DFT results

crystal; space group; experiment; method; result
beta-sodium manganese dioxide; -; -; r2SCAN+U+rVV10; calculated minimum direct band gap 1.91 eV
Ba2CuTcO5 (barium copper technetium oxide); Pmmm; -; r²SCAN; volume 14.1 Å³/atom
B1 C1 Fe6; P21/m; -; r²SCAN; E_form 0.00 eV per atom
LiSnTa2S4 (lithium tin tantalum sulfide); R-3m; -; r2SCAN+rVV10; "mass density 7.04 g/cc; cohesive energy (E_coh) 5.48 eV per atom; N(EF) 0.186 per eV per atom"
YbZn2As2 (ytterbium zinc arsenide); P-3m1; -; r²SCAN; "mass density 7.39 g/cc; energy relative to competing phases -63 meV per atom; cohesive energy (E_coh) 2.94 eV per atom; N(EF) 0.14 per eV per atom"
CaLa3Co3C3 (calcium lanthanum cobalt carbide); Imm2; -; r²SCAN; "highest magnetic moment on any atom 1.26 μ_B; saturation magnetization 0.00 T; abs((N_↑ − N_↓)/(N_↑ + N_↓)) at EF 0.0 %; energy of the lowest non-ferromagnetic order relative to the ferromagnetic state -89 meV per magnetic atom"
Cl4 H4 N1 V1; I41/a; -; r2SCAN+U+rVV10; "mass density 1.99 g/cc; energy relative to competing phases 41 meV per atom"
beta-RbCuC2; -; -; HSE; net magnetic moment μ 0.00 μB per atom
intermetallic TaBe3; R-3m; density = 8.345 g/cm³ (X-ray density); GGA-PBE; "mass density 8.27 g/cc; energy relative to competing phases -49 meV per atom; cohesive energy (E_coh) 5.07 eV per atom; N(EF) 0.26 per eV per atom"
CeYSc2O6 (cerium yttrium scandium oxide); Pmn21; -; r2SCAN+U; volume 12.7 Å³/atom
CuZn4As3 (copper zinc arsenide); Cm; -; r2SCAN+rVV10; net magnetic moment μ 0.00 μB per atom
intermetallic Y3Pt2; R-3; -; r²SCAN; E_form -1.13 eV per atom